Simulation summary

ωB97X-D3(BJ) predicts that gaseous SnMe3Br (name: bromotrimethyltin) has a Sn–C interatomic distance (central atom to ligand) of 2.121 Å, an internuclear separation R(Sn–Br) of 2.487 Å, a Br-Sn-C bond angle of 105 deg and an angle between two Sn–C bonds of 113 deg.
ωB97X-D3(BJ) gives gaseous SnMe2(NH2)⁺ (singlet, cation of: amidodimethyltin) a Sn–C interatomic distance (central atom to ligand) of 2.097 Å, an internuclear separation R(Sn–N) of 1.936 Å, an angle between two Sn–C bonds of 131 deg and a C-Sn-N bond angle of 115 deg.
PBE0-D3(BJ) gives gaseous SnMe2(OH)2 a d(Sn-C), centre to ligand of 2.125 Å, a d(Sn-O), centre to ligand of 1.976 Å, an IAO atomic charge at the Sn centre of 1.55 e and a net atomic charge of the central tin atom by Bader partitioning of 2.01 e.
PBE0-D3(BJ) predicts that gaseous SnMe2(OMe)2 has a d(Sn-C), centre to ligand of 2.125 Å, a d(Sn-O), centre to ligand of 1.974 Å, an IAO atomic charge at the Sn centre of 1.54 e and a net atomic charge of the central tin atom by Bader partitioning of 2.00 e.
PBE0-D3(BJ) gives gaseous SnMe3(SH) a d(Sn-C), centre to ligand of 2.139 Å, a d(Sn-S), centre to ligand of 2.427 Å, an IAO atomic charge at the Sn centre of 1.15 e and a net atomic charge of the central tin atom by Bader partitioning of 1.61 e.
PBE0-D3(BJ) predicts that gaseous Sn(tBu)4 has a d(Sn-C), centre to ligand of 2.216 Å, an IAO atomic charge at the Sn centre of 0.95 e and a net atomic charge of the central tin atom by Bader partitioning of 1.46 e.
ωB97X-D3(BJ) predicts that gaseous SnMeI2⁺ (singlet, cation of: diiodo(methyl)tin) has an internuclear separation R(Sn–C) of 2.104 Å, a Sn–I interatomic distance (central atom to ligand) of 2.551 Å, a narrowest C–Sn–I angle of 121 deg, a largest C–Sn–I bond angle of 122 deg and an angle between two Sn–I bonds of 117 deg.
ωB97X-D3(BJ) gives gaseous Sn(vinyl)2⁻ (doublet, anion of: divinyltin) a Sn–C interatomic distance (central atom to ligand) of 2.193 Å and an angle between two Sn–C bonds of 93 deg.